Calculated properties

Ti4Ni4In2BiSb (I-4), -1.5% biaxial strain in the (001) plane by HSEsol => calculated band gap 0.6 eV